With r2SCAN, we obtain for K2Cd(SeO3)2 (space group R-3m) a mh (∥ ab) of 6.5 m0 and a c-axis hole effective mass of 42 m0.

With r2SCAN+rVV10 shifted to the HSE06 gap, we obtain for C15H9BF2O3 (space group P-1) a static index of refraction (electronic only) of 1.93, an optical dielectric constant of 3.71, a 589 nm refractive index of 2.12, a long-wavelength birefringence of 0.713, an optical anisotropy Δn (589 nm) of 1.068 and a threshold energy for direct absorption of 1 per micrometer of 2.91 eV.

Calculations on Ho2Cu(SO4)2(TeO3)2 (space group P-1) with r2SCAN yield a shear modulus of 37.4 GPa, a modulus of elasticity in tension of 93.3 GPa, a Poisson's coefficient ν of 0.25, a theoretical density of 5.62 g/cm³, a B of 59.7 GPa and a universal anisotropy index (5G_V/GR + KV/KR − 6) of 0.66.

With r2SCAN, we obtain for Sr10Nb5O14N5 (space group C2/m) a net magnetization of 0.03 μB/atom.

With r2SCAN+U, we obtain for AgNiPdO4 (space group Imma) a shortest Ni–O bond length of 1.95 Å, a shortest Pd–O bond length of 2.02 Å and a shortest Ag–O bond length of 2.16 Å.

With r2SCAN, we obtain for Y3PtZn3Si2 (space group P-62m) an incompressibility of 94 GPa.

Calculations on Rb3Ta2AsS11 (space group Cc) with r2SCAN+rVV10 yield a convex hull distance ΔE_hull of 0.0 meV per atom, an E_coh of 4.30 eV atom⁻¹, a theoretical density of 3.96 g/cm³ and an energy of formation including the spin-orbit interaction of -0.997 eV atom⁻¹.

With r2SCAN, we obtain for TiMnC (space group P-62m) a magnitude of the Mn quadrupole coupling constant of 39.0 MHz and a highest zero-field quadrupole resonance frequency of the Mn nuclei of 11.7 MHz.

With r2SCAN, we obtain for SrMgAg2Al2 (space group P-3m1) a mean Bader basin volume V_Bader of Sr of 21.4 Å^3, a mean Bader basin volume V_Bader of Mg of 6.3 Å^3, a mean Bader basin volume V_Bader of Ag of 33.6 Å^3 and a mean Bader basin volume V_Bader of Al of 19.9 Å^3.

Calculations on SrMg5Pt2 (space group Immm) with r2SCAN yield a DOS at the Fermi level of 0.54 per eV per atom.

Calculations on YRuCu (space group Cmcm) with r2SCAN yield an interband ε2 at 0.5 eV of 54, an interband ε2 at 0.75 eV of 35, an interband ε2 at 1 eV of 33, an interband ε2 at 1.25 eV of 38, an interband ε2 at 1.5 eV of 31 and an interband ε2 at 2 eV of 19.

With r2SCAN, we obtain for AgAuTe2 (space group P4/mmm) a free-carrier plasma frequency of 7.53 eV, a Fermi-surface rms average of vF of 10.4 ×10⁵ m/s, an electrical resistivity times electron MFP of 9.15 ×10⁻¹⁶ Ω m², a minimum unscreened plasma frequency of 7.44 eV, a maximum plasma energy ħω_p of 7.58 eV and a resistivity scaling figure of merit ρλ for the best axis of 9.05 ×10⁻¹⁶ Ω m².

Calculations on KNBr (space group C2/m) with r2SCAN+rVV10 yield a computed smallest direct band-gap energy Eg,dir of 4.33 eV.

With r2SCAN+rVV10, we obtain for Cs2CdSnSe4 (space group I-42m) an average Bader charge of Cs of 0.78 e, an average Bader charge of Cd of 0.79 e, an average Bader charge of Sn of 1.27 e and an average Bader charge of Se of -0.90 e.

With r2SCAN, we obtain for Ca5Ag2Sn (space group I4/mcm) a silver 4d occupation number per atom of 9.9, an EF-referenced center of mass of the occupied Ag 4d partial DOS of -5.10 eV, a tin 5s occupation number per atom of 1.8, an EF-referenced center of mass of the occupied Sn 5s partial DOS of -7.10 eV, a tin 5p occupation number per atom of 4.4 and an EF-referenced center of mass of the occupied Sn 5p partial DOS of -1.67 eV.

With r2SCAN, we obtain for YThAl6 (space group P-6m2) a mean Bader basin volume V_Bader of Y of 17.1 Å^3, a mean Bader basin volume V_Bader of Th of 25.5 Å^3 and a mean Bader basin volume V_Bader of Al of 20.3 Å^3.

Calculations on Ba2ZrIrO6 (space group Fm-3m) with r2SCAN yield a slope of ln(magnetic moment) vs. ln(volume) of 0.14 and a B of 179 GPa.

With HSE06, we obtain for Cd4MnSeS4 (space group I-4) a computed smallest direct band-gap energy Eg,dir of 2.22 eV.

With r2SCAN, we obtain for Sr2ZnGa3 (space group Cm) an average volume per atom of 23.4 Å3/atom.

Calculations on AuSiTe (space group C2/m) with r2SCAN+rVV10 yield a L* value of 73, an a* of 3, a color parameter b* of -3 and a C*ab of 4.

Calculations on Na5Bi(P2O7)2 (space group P-1) with r2SCAN yield a principal EFG component Vzz at the Bi site of -20.0 ×10²¹ V/m², a bismuth electric field gradient (EFG) asymmetry parameter of 0.40, a magnitude of the Bi quadrupole coupling constant of 204 MHz and a highest zero-field quadrupole resonance frequency of the Bi nuclei of 33.5 MHz.

With r2SCAN, we obtain for SrCu2Si (space group Cmcm) an absorption cross section per unit volume of a small sphere in water from 400 to 700 nm of 26 μm²/μm³ and an absorption cross section per unit volume of a small sphere in water from 700 to 1350 nm of 8.7 μm²/μm³.

Calculations on Pt2B (space group P2_1/c) with r2SCAN yield an elastic stiffness constant C44 of 12.6 GPa, an elastic stiffness constant C55 of 44.9 GPa, an elastic stiffness constant C66 of 20.2 GPa, an elastic stiffness constant C15 of 30.6 GPa, an elastic stiffness constant C25 of -7.8 GPa and an elastic stiffness constant C35 of -44.7 GPa.

With HSE06, we obtain for MgAl2Br8 (space group C2/c) a computed smallest direct band-gap energy Eg,dir of 5.22 eV and a computed E_gap with SO coupling of 5.13 eV.

Calculations on Co5ZnGa4 (space group P4/mmm) with r2SCAN yield a maximum sphere-projected spin moment of 1.02 μB.

Calculations on BaSrAgIn (space group Amm2) with r2SCAN yield an absorption cross section per unit volume of a small sphere in water from 400 to 700 nm of 36 μm²/μm³ and an absorption cross section per unit volume of a small sphere in water from 700 to 1350 nm of 8.5 μm²/μm³.

With r2SCAN+U, we obtain for columbite FeNb2O6 a b-axis electron effective mass of 5.0 m0, an electron m* (∥ c) of 6.3 m0 and an electron m* (∥ a) of 7.5 m0.

Calculations on Na3TmI6 (space group C2) with r2SCAN+rVV10 (remark: 4f levels left out) yield a convex hull distance ΔE_hull of 11 meV per atom, a theoretical density of 4.49 g/cm³ and an energy of formation including the spin-orbit interaction of -1.492 eV atom⁻¹.

With r2SCAN, we obtain for KAg2GeF8 (space group P-1) a potassium 3p occupation number per atom of 6.0, a band center ε_3p − E_VBM of occupied K states of -10.86 eV, a silver 4d occupation number per atom of 9.6, a band center ε_4d − E_VBM of occupied Ag states of -1.66 eV, a germanium 4s occupation number per atom of 0.5 and a band center ε_4s − E_VBM of occupied Ge states of -8.70 eV.

With r2SCAN, we obtain for Ca2Pd4AgSb3 (space group P-4m2) a reflectance at a wavelength of 450 nm of 38 %, a reflectance at a wavelength of 550 nm of 48 %, a reflectance at a wavelength of 633 nm of 55 % and a reflectance at a wavelength of 650 nm of 56 %.

With r2SCAN+U, we obtain for K4VF6 (space group R-3c) a Curie–Weiss temperature of -1.2 K.

Calculations on RhGeF6 (space group P-1) with r2SCAN yield a principal EFG component Vzz at the Rh site of -16.7 ×10²¹ V/m², a rhodium electric field gradient (EFG) asymmetry parameter of 0.03, a principal EFG component Vzz at the Ge site of -7.61 ×10²¹ V/m², a germanium electric field gradient (EFG) asymmetry parameter of 0.06, a magnitude of the Ge quadrupole coupling constant of 36.1 MHz and a highest zero-field quadrupole resonance frequency of the Ge nuclei of 6.01 MHz.